DFT results

At the DFT-r2SCAN level, an O vacancy (charge +2) in In-Ga-Zn oxide (amorphous, 2:3:1 metal atomic ratio) (remark: not checked against measurements; a learned potential made the glass; without the cell's charged background, about 0.2 eV higher per unit of positive charge; with the core hole its sign may differ; some sites include a lasting rearrangement of the glass) shows an initial-state O 1s binding-energy shift (averaged over the O within 4 Å of the defect, relative to the same atoms without it, mean over 36 sites) of 0.18 eV, an initial-state O 1s binding-energy shift (averaged over the O within 4 Å of the defect, relative to the same atoms without it, lowest of 36 sites) of -0.16 eV and an initial-state O 1s binding-energy shift (averaged over the O within 4 Å of the defect, relative to the same atoms without it, highest of 36 sites) of 0.46 eV.